First-principles data

crystal	symmetry	theory	transverse speed of sound in a polycrystal [km/s]	elastic Debye temperature [K]
YIr$_3$AlB	No. 194	HSE06	2.861	384.4
Mn2ReCdGe2	Cccm	MACE-MPA-0 (machine-learned potential)	2.509	320.5
Cs3RbCa2H8	Amm2	MACE-MPA-0+D3(BJ) (machine-learned potential)	2.018	239.5
TiTa$_5$NiPt	No. 25	EAM (force field)	1.643	213.4
YScSe2O6F2	Pm	SevenNet-0 (machine-learned potential)	2.484	329.7
Mg$_2$Hg$_2$SeS$_3$	No. 6	PET-OMAD-S (machine-learned potential)	1.677	193.4
CdHg$_4$SeS$_4$	No. 1	PET-OMAD-S (machine-learned potential)	1.414	160.8
LaY$_3$PtCu$_3$	No. 25	MACE-MPA-0 (machine-learned potential)	1.696	199.8
Ti2CoNiPt4Al4	Cm	PBEsol	2.649	367.4
Sn$_3$GeSi$_9$C	No. 8	PET-OMat-S (machine-learned potential)	3.261	388.3
Zr$_8$GaCo$_3$	No. 89	MACE-MPA-0 (machine-learned potential)	1.886	238.1
Cu$_7$Ag	No. 187	SevenNet-0 (machine-learned potential)	2.053	296.1
Cs$_6$Sn$_2$BiSb$_5$	No. 1	PET-MAD-S 1.6 (machine-learned potential)	1.393	129.0
V$_3$SiGe$_5$	No. 5	PET-MAD-S 1.6 (machine-learned potential)	4.014	546.9
Nb5W3	Cmmm	PBEsol	2.247	295.4
Li$_3$Hg$_2$In$_3$Se$_3$S$_5$	No. 1	SevenNet-0 (machine-learned potential)	1.698	192.2